First-principles data

Compound	Symmetry	System	Functional	Remark	Result
monoclinic HfO2	P21/c	N replacing O (N_{O}), on the O site with 3 Hf neighbours at a mean 2.08 Å, net spin 1 μB at charge +4 and 0 μB at charge +3, in a metastable form at charge +3	HISS	it has rearranged away from the named sites; one charge is never the lowest (negative U); the host also self-traps holes; such barriers missed their lab check, and real ones can be far lower	classical barrier to hole trapping by the defect in charge state +3, from configuration-coordinate curves 0.01 eV; Marcus barrier height for hole trapping at the defect with charge +3 0.01 eV
Re	P63/mmc	Cu on Re's site at the I2 stacking fault on (0001)	DFT-r2SCAN	this method missed its lab check	change in fault energy per 1% of sites, estimated for a dilute random solid solution 12.9 mJ/m²
Al3Sc	-	B-steps, running along a close-packed direction with triangular microfacets, on the (111) surface, L12 structure, unreconstructed, one layer high, from the vicinal (221) surface with terraces 8.3 Å wide, lowest-energy edge termination in PBEsol at midway chemical potentials, whose least coordinated atom is Sc with 7 neighbours, with 0.33 more Sc atoms per period than the crystal and its terraces would have	DFT-PBEsol	the same calculation in r2SCAN+rVV10 missed its lab check	ledge energy per edge period with μ at the mean of its pure-element bounds 626 meV; E_step per unit length (μ midway between the pure-element limits) 108.6 meV/Å; E_step per period (Al-rich, μ_Al = μ of pure Al) 939 meV; E_step per period (Sc-rich, μ_Sc = μ of pure Sc) 312 meV
Mn substituting for Al at the Σ3 (111)[1-10] symmetric tilt grain boundary in CsCl-type NiAl	-	7.04 solute atoms per nm²	PBEsol + Landauer transport	the same calculation in r2SCAN missed its lab check on pure metals' clean boundaries; what a magnetic solute adds depends strongly on the functional; may not be converged	RA_↑ 1.44 fΩ m²; spin-down resistance-area product 5.89 fΩ m²
W	Im-3m	W-site Sb impurity at the edge dislocation (b = 1/2⟨111⟩), Burgers vector 1/2⟨111⟩, line along ⟨112⟩, glide plane (110), one defect per 7.7 Å of line	RPBE on PBEsol geometries	the same calculation in r2SCAN missed its lab check	binding energy to the dislocation (positive = attractive) 1.82 eV
amorphous SiO2 with 4.1 OH/nm²	-	HfI4 adsorbed on a full inhibitor layer of bis(dimethylamino)dimethylsilane (bound by SiMe2(NMe2)2 + H* → SiC4H12N* + C2H7N; 2.1 per nm²), 1.45 nm² cell, gas at 10 Pa	transition-state theory on r2SCAN+rVV10	not checked against measurements; one patch of a glass that a learned potential made; the slab has a lower form; with estimated vibrations	log10 of the equilibrium fractional coverage by the intact molecule at 250 °C, ignoring reactions -8.2
rutile polymorph of TiO2	-	(111) film at -0.5% biaxial strain, space group C2/m, the ideal rutile cell's axes a ≤ b, single domain at 0 K and fixed strain	r2SCAN+rVV10 with PBEsol's Born charges and ε∞	this method missed its lab check; undoped rutile TiO2 comes out much too soft	cross-plane relative permittivity εr from the D–E chord between ±1 MV/cm 250; out-of-plane ΔP at 1 MV/cm 22.02 μC/cm2; energy-storage density W at 1 MV/cm normal to the film 9.45 J/cm³
amorphous multicomponent oxide with In, Ga and Zn cations in a mole ratio of 1:2:1	-	Ga atom (bonded to 4 O at 1.80 to 1.93 Å) (the lower in coupling of 2 such), defect-free, quenched sample 3	DFT-r2SCAN	such values missed their lab check; a learned potential made the glass	nuclear quadrupole coupling constant C_Q of ⁷¹Ga -22.1 MHz; ηQ 0.85
cubic In2O3	-	N–F complex (N_{O}–F_{O}), in its lowest form at each charge	DFT-HSE06	not checked against measurements	algebraically smallest eigenvalue of Pij, the elastic dipole tensor, in the 0 charge state (positive if the crystal expands) 3.4 eV; middle principal value of the elastic dipole tensor Pij at q = 0 (positive = expands the crystal) 4.5 eV; largest principal value of the elastic dipole tensor in charge state 0 (positive for lattice expansion) 5.5 eV
InGaZnO4 in the amorphous state	-	Ga atom (bonded to 5 O; 4.00 Å from the defect) at an O vacancy holding one H (charge +1; as H on metal; the missing O was bonded to 1 Ga and 3 Zn; nearest metals Zn at 1.8 Å, Zn at 1.9 Å, Zn at 2.6 Å, Ga at 3.0 Å and In at 3.4 Å)	HSE06 on r2SCAN geometries	such values missed their lab check; a learned potential made the glass; the sign means little, as η is near 1	nuclear quadrupole coupling constant C_Q of ⁷¹Ga 11.2 MHz
beta-Ga2O3	C2/m	P on O's site, charge 0, spin 1/2, on the O site with 3 Ga at a mean 1.91 Å, about Cs symmetry, nucleus: Ga with 4 O at 1.84 to 1.87 Å, 3.06 Å from the atom with the most spin, mean of 2 alike	DFT-HSE06	this charge is never the stable one; the isotropic part lacks core polarization	⁶⁹Ga isotropic hyperfine coupling -28.0 MHz; ⁶⁹Ga anisotropic hyperfine parameter b (A∥ = a + 2b) 1.24 MHz
cassiterite (SnO2)	-	In replacing Sn (In_{Sn}), in its lowest form at each charge	DFT-HSE06	not checked against measurements	formation energy change ΔE_form at the VBM for defect charge -1 and a -1.5% hydrostatic change in cell volume 96 meV; formation energy change ΔE_form at the VBM for defect charge -1 and a +1.5% hydrostatic change in cell volume -94 meV; ΔE_form (-2% biaxial strain, (001) plane, q = -1, EF at VBM) 158 meV; ΔE_form (+2% biaxial strain, (001) plane, q = -1, EF at VBM) -138 meV; strain-induced shift in formation energy for charge state q = -1 with EF at the valence band maximum, uniaxial stress along [100], ε = -1% 17 meV; strain-induced shift in formation energy for charge state q = -1 with EF at the valence band maximum, uniaxial stress along [100], ε = +1% -14 meV
gas-phase silylation reaction SiHCl3 + Si2H6 → SiH3SiCl3 + SiH4	-	-	ωB97X-D3(BJ)	-	entropy of activation at 298 K and 1 bar (singlet pathway, from separated reactants) -170.7 J/(mol K); ΔZPE‡ (singlet, relative to separated reactants) 8.9 kJ mol⁻¹
acid hydrolysis of the Si–Cl bond in SiCl3-Cl by aqueous H3O⁺	-	3 further explicit waters, etchant at 1 mol/L, an alternative to the lowest path found, associative path	r2SCAN-D4/SMD//B3LYP-D4	this method missed its lab check; probably too high, as the hydronium must stay beside the bond	ΔG‡(25 °C, largest rise from reactants or any earlier minimum) 87.3 kJ mol⁻¹
gaseous InBr3(CO)⁺	-	doublet, cation of: tribromo(carbonyl)indium	ωB97X-D3(BJ)	-	stockholder (Hirshfeld) charge on In 0.62 e; min. signed Hirshfeld charge on one Br atom -0.04 e; highest Hirshfeld charge on any Br atom 0.09 e; Hirshfeld charge on the CO ligand 0.24 e; net Hirshfeld spin population at the In site 0.01; minimum Hirshfeld spin population on any Br atom 0.00
aqueous conversion of [Cu(C2H3N)(H2O)3]⁺ (distorted tetrahedral, singlet, ligand bound by 1 N) to [Cu(C2H3N)(H2O)2]⁺ (trigonal planar, singlet, ligand bound by 1 N)	-	balanced by liquid water; ligand, in any protonation state: acetonitrile	LC-ωPBE-D3(BJ)/SMD//B3LYP-D4 with no outer waters	not checked against measurements	standard Gibbs energy change (ΔG°, 25 °C) -8.4 kJ mol⁻¹